- As2 Au1 Cu1 Na4 (C2/m): DFT (r2SCAN) Bader partial charge averaged over Na sites 0.82 e, Bader partial charge averaged over Cu sites -0.05 e, Bader partial charge averaged over Au sites -0.73 e, Bader partial charge averaged over As sites -1.24 e
- PbC10N2H8Br2 (C2/m): r2SCAN+rVV10 second-order elastic constant C11 23.5 GPa, second-order elastic constant C12 3.2 GPa, second-order elastic constant C13 11.9 GPa, second-order elastic constant C22 128 GPa, second-order elastic constant C23 2.1 GPa, second-order elastic constant C33 18.0 GPa
- 1H-CaAlSi: DFT (r2SCAN) bulk modulus B 61 GPa
- YRhPtAu (Pmmm): DFT (r2SCAN) ρλ product along the least favorable axis 15.6 ×10⁻¹⁶ Ω m²
- Ag1 Br6 Mn1 Pb1 (P312): hybrid DFT (HSE06) calculated energy band gap 0.0 eV
- In3 Mo1 Ni12 (P4/mmm): DFT (r2SCAN) minimum molybdenum–nickel bond distance d_min 2.50 Å, dNN(Ni–Ni) 2.50 Å, minimum nickel–indium bond distance d_min 2.59 Å
- spinel Li2ZnMn3O8: r2SCAN+U spin splitting between the valence band edges 0.46 eV, energy separation between the spin-up and spin-down conduction band minima 0.82 eV
- BaIrV2O8 (P-3): DFT (r2SCAN) pressure coefficient of the band gap dE_g/dP 33.3 meV/GPa, calculated dE_g/d ln V -1.06 eV, calculated derivative of the smallest direct gap with respect to ln V -1.14 eV, log-log slope of magnetic moment versus volume 0.30, bulk modulus −V(∂P/∂V) 31.9 GPa